DFT results

Formula, Functional, Remark, Dielectric film density [g/cm3], Electronic dielectric constant of the gate insulator
amorphous Ge0.5Ta0.5O1.93N0.21 on GaN, DFT-r2SCAN, a learned potential made the glass, 5.457, 3.486